DFT results

Within r2SCAN with HSE06 band edges, N on Te's site in Pr2O2Te [I4/mmm] (remark: 4f levels left out) is found to have a transition level ε(+1/0) measured from the VBM of 1.59 eV and a transition level ε(+1/0) measured down from the CBM of 0.77 eV.
F substituting for O (F_{O}) in bismuth oxyselenide [No. 15] was studied in DFT-HSE06, where its transition level ε(+1/0) measured from the VBM equals 1.61 eV and its transition level ε(+1/0) measured down from the CBM equals 0.00 eV.
A Hg antisite on the Cd site (Hg_{Cd}) in Hg2CdZnS4 [No. 121] was studied in DFT-HSE06 (remark: further charges may be stable), where its transition level ε(+2/0) measured from the VBM equals 0.04 eV and its transition level ε(+2/0) measured down from the CBM equals 1.33 eV.
Co substituting for La (Co_{La}) in A-lanthanum sesquioxide was studied in DFT-HSE06, where its transition level ε(−2/−3) measured from the VBM equals 4.71 eV and its transition level ε(−2/−3) measured down from the CBM equals 0.57 eV.